Computed values

## single Ru adatom on the W(110) surface whose outermost layer is one-quarter Ag
r²SCAN+rVV10 results
remark: the added element's arrangement is assumed
shortest interatomic distance to W at the top of the lowest hopping barrier: 2.25 Å
z$_{TS}$ − z$_{top}$(clean) for the lowest-barrier hop: 1.58 Å
Bader charge at the transition state of the lowest-barrier hop: -0.23 e
size of the adatom's Hirshfeld spin moment at the activated state of the easiest hop: 1.48 μB